{"formula": "IrCoSi4", "sg": "P4/mmm", "case": "(101) surface, 6.4 Å film", "xc": "r2SCAN meta-GGA", "γ_surf [J/m2]": 1.29}
{"formula": "(112̄0)-oriented Mn₂STe surface", "sg": "R3m", "case": "6.3 Å film", "xc": "PET-OMat-S (machine-learned potential)", "γ_surf [J/m2]": 0.29}